Calculations on Na₂H₂S (C2/c) with DFT-r2SCAN yield an average of the 18 shortest interatomic distances from the Na site of 3.028 angstrom.